{"compound": "Cd₂MnO₄", "space_group": "I4/mmm, No. 139", "method": "r2SCAN", "energy of formation [eV per atom]": -1.46}